DFT results

GeCSi6 (Pm), -4.5% biaxial strain in the (001) plane, other dimensions held by SevenNet-l3i5 (machine-learned potential) => energy relative to the unstrained cell 46.18 meV/atom, mean in-plane stress, positive in tension -9.811 GPa